When C(Si)-O(i) in diamond cubic Si (Fd-3m) (charge 0, Cs symmetry, local vibrational mode: the 2nd highest of 5) is calculated with PBEsol at r2SCAN's lattice, the harmonic wavenumber (64-site cell, one k-point) is 673 cm-1.
We ran r2SCAN+rVV10 on ZrCl4 adsorbed on the hydroxylated (-111) surface of monoclinic HfO2 carrying 2.3 terminal OH, 2.3 bridging OH and 2.3 H2O per nm² (molecular adsorption, coverage 0.76 nm⁻²) (remark: a bond of the surface opens) and found that its deformation energy of the surface is 2.04 eV, its deformation energy of the adsorbate is 1.93 eV, its interaction energy of the deformed adsorbate and surface is -6.75 eV, its nonlocal dispersion term of the adsorption energy is -0.65 eV, its zero-point energy change on adsorption is 0.03 eV and its highest harmonic wavenumber of the adsorbate is 375 cm-1.
We ran rev-vdW-DF2//r2SCAN+rVV10 on the reaction O-H* + Ru(cymene)(chd) → O-Ru(chd)(cymene·H)* (Ru(cymene)(chd) = (1,3-cyclohexadiene)(p-cymene)ruthenium) on amorphous WO3 with 4.1 OH per nm² (a model of tungsten's native oxide) (1.46 nm² cell) (remark: not checked against measurements; one patch of a glass that a learned potential made) and found that its reaction energy (from the separated reactants to the adsorbed products) is -1.11 eV.
We ran RPBE//rev-vdW-DF2 on HCOO(a) → CO2(a) + H(a) on the Mo(110) facet and found that its activation barrier from the adsorbed reactant is 0.57 eV.
We ran r2SCAN+rVV10 on polar o-ZrO2 with 12.5% of the cations replaced by Cr and 3.12% of the O sites left vacant as compensation (relaxed lattice parameters and positions (zero stress), one Zr28Cr4O62 SQS, no configurational averaging) and found that its volume per cation site is 33.44 Å³, its mean polar displacement of the anions from their fluorite sites is 0.239 Å and its net spin moment of the cell (from a start with parallel spins) is 12 μB.
We ran scalar-relativistic PBE0 on a free pair of neutral oxygen and neon atoms (lowest-energy electronic solution found, vs. two non-interacting atoms) (remark: not checked against measurements) and found that its interaction energy (0.07 Å apart) is 10408.8 eV, its interaction energy (0.1 Å apart) is 6186.3 eV, its interaction energy (0.125 Å apart) is 4335.5 eV, its interaction energy (0.15 Å apart) is 3187.1 eV, its interaction energy (0.2 Å apart) is 1919.5 eV and its interaction energy (0.25 Å apart) is 1261.6 eV.
When an adatom of Ga on free-standing monolayer GaTe is calculated with rev-vdW-DF2 (remark: such values missed their lab check), the transition level above valence band (+1/0) is 1.05 eV, the transition level below conduction band (+1/0) is 0.41 eV and the transition level relative to the vacuum level (+1/0) is -4.45 eV.
We ran ωB97M-V//r2SCAN+rVV10 on the reaction N-H* + Hf(NMe2)4 → N-Hf(NMe2)3* + HNMe2 (Hf(NMe2)4 = tetrakis(dimethylamido)hafnium) on a-Si3N4 slab terminated by NH2 (4.3 nm⁻²) and NH (4.3 nm⁻²) (1.16 nm² of surface per supercell) (remark: not checked against measurements; includes a surface proton's move; its edge-sharing tetrahedra may be unusually reactive; one patch of a glass that a learned potential made; the slab has a lower form) and found that its reaction energy (from the separated reactants to the adsorbed products) is -1.12 eV, its reaction energy (from the separated reactants to the separated products) is -0.39 eV, its reaction energy (from the separated reactants to the separated products, with the surface annealed) is -1.27 eV and its desorption energy of the gaseous product is 0.73 eV.
When an O atom (bonded to 2 In, 1 Ga and 1 Zn; 2.56 Å from the defect) at interstitial H (charge +1; as a hydroxyl; nearest metals In at 2.5 Å, In at 2.5 Å, Zn at 2.6 Å, In at 2.7 Å and In at 2.7 Å) in a-InGaZnO4 (low density, 4.75 g/cc) is calculated with HSE06 on r2SCAN geometries (remark: such values missed their lab check; a learned potential made the glass), the quadrupole coupling C_Q of ¹⁷O is 3.68 MHz.
When the gas-phase reaction WCl(NH2)5 → WCl(NH2)4 + NH2 is calculated with PBE0-D3(BJ) (remark: not checked against measurements), the bond dissociation enthalpy at 298 K is 193.5 kJ/mol and the reaction entropy at 298 K and 1 bar is 185 J/(mol K).
We ran DFT-PBEsol on CaZn2Al2 (I4/mmm) (remark: not checked against measurements) and found that its Fermi surface area summed over both spins is 26.8 Å⁻², its mean Fermi velocity is 9.26 ×10⁵ m/s and its density of states at the Fermi level is 0.354 states/(eV atom).
We ran ωB97M-V//ωB97X-D3(BJ) on gaseous Pd(acac)⁻ (anion of: (acetylacetonato)palladium) and found that its ground-state spin multiplicity is 1.